Simulation summary

[r²SCAN with HSE06 band edges] beta-Si3N4, Si(i) defect (remark: further charges may be stable): no. of unpaired e⁻ (charge +3) = 1, no. of unpaired e⁻ (charge +2) = 0.00, no. of unpaired e⁻ (charge +1) = 1, no. of unpaired e⁻ (charge -1) = 1, no. of unpaired e⁻ (charge -2) = 0.00, no. of unpaired e⁻ (charge -3) = 1
[r²SCAN with HSE06 band edges] Na2LuMoO4(PO4) (Ibca), Na vacancy: no. of unpaired e⁻ (charge +2) = 1, no. of unpaired e⁻ (charge +1) = 0.00, no. of unpaired e⁻ (charge 0) = 1, no. of unpaired e⁻ (charge -1) = 0.00
[r²SCAN with HSE06 band edges] hexagonal RbMgF3 (P63/mmc), Sr on Rb's site, site 2b at 0 0 0.25 (remark: further charges may be stable): no. of unpaired e⁻ (charge +1) = 0.00, no. of unpaired e⁻ (charge 0) = 1
[r²SCAN with HSE06 band edges] rhombohedral Ba6SrZrB6O18 (R-3), Li(Sr) defect (remark: further charges may be stable): no. of unpaired e⁻ (charge 0) = 1, no. of unpaired e⁻ (charge -1) = 0.00
[r²SCAN with HSE06 band edges] tetragonal ordered BaHf0.5Ti0.5O3 (P4mm), V(Ti) defect (remark: further charges may be stable): no. of unpaired e⁻ (charge +2) = 0.00, no. of unpaired e⁻ (charge +1) = 1, no. of unpaired e⁻ (charge 0) = 0.00, no. of unpaired e⁻ (charge -4) = 0.00
[r²SCAN with HSE06 band edges] triclinic SrGeO3 (P-1), V(Ge) defect, crystallographic site 2i, (x, y, z) = (0.25, 0.79, 0.71): no. of unpaired e⁻ (charge +2) = 0.00, no. of unpaired e⁻ (charge +1) = 1, no. of unpaired e⁻ (charge 0) = 0.00, no. of unpaired e⁻ (charge -1) = 1, no. of unpaired e⁻ (charge -2) = 0.00, no. of unpaired e⁻ (charge -3) = 1
[r²SCAN with HSE06 band edges] monoclinic TaMgLaSrO6 (Pc), N(O) defect, Wyckoff position 2a (0.5, 0.03, 0.71) (remark: further charges may be stable): no. of unpaired e⁻ (charge +3) = 0.00, no. of unpaired e⁻ (charge +2) = 1, no. of unpaired e⁻ (charge 0) = 1, no. of unpaired e⁻ (charge -1) = 0.00
[r²SCAN+rVV10 with HSE06 band edges] orthorhombic PdPS (Pbcn), V(P) defect (remark: further charges may be stable): no. of unpaired e⁻ (charge 0) = 1
[r²SCAN with HSE06 band edges] monoclinic Tl3BS3 (P21/m), N(S) defect, 2e Wyckoff site, (x, y, z) = (0.33, 0.25, 0.57): no. of unpaired e⁻ (charge +1) = 0.00, no. of unpaired e⁻ (charge 0) = 1, no. of unpaired e⁻ (charge -1) = 0.00
[r²SCAN+rVV10 with HSE06 band edges] monoclinic Zn3TeSe2 (Cc), Te(i) defect: no. of unpaired e⁻ (charge +2) = 0.00, no. of unpaired e⁻ (charge +1) = 1, no. of unpaired e⁻ (charge 0) = 0.00
[r²SCAN with HSE06 band edges] orthorhombic Mg2AsN3 (Cmc21), N(As) defect: no. of unpaired e⁻ (charge +4) = 0.00, no. of unpaired e⁻ (charge +3) = 1, no. of unpaired e⁻ (charge +2) = 0.00, no. of unpaired e⁻ (charge +1) = 1, no. of unpaired e⁻ (charge 0) = 0.00, no. of unpaired e⁻ (charge -1) = 1
[r²SCAN with HSE06 band edges] Si, Y(Si) defect: no. of unpaired e⁻ (charge +1) = 0.00, no. of unpaired e⁻ (charge 0) = 1, no. of unpaired e⁻ (charge -1) = 0.00
[r²SCAN with HSE06 band edges] rhombohedral MgBa2C6O6N6 (R-3), V(O) defect (remark: further charges may be stable): no. of unpaired e⁻ (charge +2) = 0.00, no. of unpaired e⁻ (charge +1) = 1, no. of unpaired e⁻ (charge 0) = 0.00, no. of unpaired e⁻ (charge -1) = 1
[r²SCAN with HSE06 band edges] trigonal In4Sc2O9 (P-3c1), O(i) defect: no. of unpaired e⁻ (charge +2) = 2, no. of unpaired e⁻ (charge +1) = 1, no. of unpaired e⁻ (charge 0) = 0.00, no. of unpaired e⁻ (charge -2) = 0.00
[r²SCAN with HSE06 band edges] cubic ordered GaAs0.875P0.125 (F-43m), V(Ga) defect, 16e Wyckoff site, (x, y, z) = (0.13, 0.13, 0.13): no. of unpaired e⁻ (charge -1) = 2, no. of unpaired e⁻ (charge -2) = 1, no. of unpaired e⁻ (charge -3) = 0.00
[r²SCAN with HSE06 band edges] orthorhombic Ni3Ta2S8 (Pbam), Cl(S) defect, Wyckoff site 4h, x = 0.08, y = 0.36, z = 0.5 (remark: further charges may be stable): no. of unpaired e⁻ (charge +1) = 0.00, no. of unpaired e⁻ (charge 0) = 1
[r²SCAN with HSE06 band edges] orthorhombic VMg2N3 (Cmc21), Li(Mg) defect (remark: further charges may be stable): no. of unpaired e⁻ (charge 0) = 1, no. of unpaired e⁻ (charge -1) = 0.00
[r²SCAN with HSE06 band edges] trigonal V2MgAg2BaO8 (P-3), v(Ag) defect (remark: further charges may be stable): no. of unpaired e⁻ (charge 0) = 1, no. of unpaired e⁻ (charge -1) = 0.00
[r²SCAN with HSE06 band edges] Suzuki-type CdNa6Cl8, V(Cd) defect: no. of unpaired e⁻ (charge +1) = 1, no. of unpaired e⁻ (charge 0) = 0.00, no. of unpaired e⁻ (charge -1) = 1, no. of unpaired e⁻ (charge -2) = 0.00
[r²SCAN with HSE06 band edges] MgO, Pd(i) defect: no. of unpaired e⁻ (charge +3) = 1, no. of unpaired e⁻ (charge +2) = 0.00, no. of unpaired e⁻ (charge +1) = 1, no. of unpaired e⁻ (charge 0) = 0.00
[r²SCAN+rVV10 with HSE06 band edges] trigonal ordered W0.5Mo0.5S2 (P-3m1), V(S) defect, 2d site at (1/3, 2/3, 0.44): no. of unpaired e⁻ (charge 0) = 0.00, no. of unpaired e⁻ (charge -1) = 1, no. of unpaired e⁻ (charge -2) = 0.00
[r²SCAN with HSE06 band edges] monoclinic ordered ZnTe0.5S0.5 (Cm), S(Zn) defect, Wyckoff position 2a (0.23, 0, 0.75): no. of unpaired e⁻ (charge +1) = 1, no. of unpaired e⁻ (charge 0) = 0.00, no. of unpaired e⁻ (charge -1) = 1, no. of unpaired e⁻ (charge -2) = 0.00
[r²SCAN+rVV10 with HSE06 band edges] Li3TlTiS4 (P-43m), F on S's site: no. of unpaired e⁻ (charge +1) = 0.00, no. of unpaired e⁻ (charge 0) = 1, no. of unpaired e⁻ (charge -1) = 0.00
[r²SCAN with HSE06 band edges] chalcopyrite GaCuSe2, Ga(Cu) defect: no. of unpaired e⁻ (charge +2) = 0.00, no. of unpaired e⁻ (charge +1) = 1, no. of unpaired e⁻ (charge 0) = 0.00